Calculated properties

GGA-PBEsol gives a (110) film of PdAl (about 9 Å thick, with Ti for the outermost Al) a workfunction of 4.14 eV.